| crystal | system | functional | remark | ⁷¹Ga quadrupole coupling constant (C_Q) [MHz] |
|---|---|---|---|---|
| Ga2O3 with an amorphous structure | Ga atom (bonded to 4 O; 3.50 Å from the defect) at interstitial H (charge +1; as a hydroxyl; nearest metals Ga at 2.4 Å, Ga at 2.4 Å, Ga at 2.7 Å, Ga at 2.7 Å and Ga at 2.7 Å) | HSE06 on r2SCAN geometries | such values missed their lab check; a learned potential made the glass | -20.8 |
| InGaZnO4 with an amorphous structure | Ga atom (bonded to 4 O; 3.12 Å from the defect) at an O vacancy holding one H (charge +1; as H on metal; the missing O was bonded to 1 In, 2 Ga and 1 Zn; nearest metals Ga at 1.8 Å, Zn at 2.1 Å, In at 2.3 Å, Ga at 2.3 Å and Ga at 3.4 Å) | HSE06 on r2SCAN geometries | such values missed their lab check; a learned potential made the glass | 18.9 |